ωB97X-D3(BJ) run on gas-phase oxidative addition MoHCp(CO)2 + CH3OH → MoH2(CH3O)Cp(CO)2 finished: Hirshfeld charge of Mo in the first reactant = 0.36 e, O–H bond length (reacting bond, second reactant) = 0.96 Å, Mayer bond index for the O-H bond that reacts in the second reactant = 0.98, Hirshfeld atomic charge q(O) in the second reactant = -0.26 e